First-principles data

Q: What does PBEsol give for a nanosheet of ordered ZrSe1.5Te0.5?
A: The conduction band minimum below the vacuum level is 5.14 eV.

Task: estimate the HSEsol result for the (11-20) facet of ordered Ga0.75Al0.25As0.75Sb0.25 (R3m) (10.2 Å film).
Answer: conduction band minimum below the vacuum level 4.16 eV